DFT results

monoclinic C4Se6 (space group #14) | HSE06+D3(BJ) | theoretical band gap 1.81 eV
orthorhombic BaSrNb2O6 (space group #44), on the lattice of BaSrTi2O6 | DFT-HSE06 | theoretical band gap 0.00 eV
monoclinic Ag3Cd2SbO6 (space group #12), on the lattice of Ag3Cd2BiO6 | DFT-HSE06 | theoretical band gap 1.40 eV
rhombohedral SrCa3MgIn3 (space group #166), R-3m order with 50% unlike pairs | WC | theoretical band gap 0.00 eV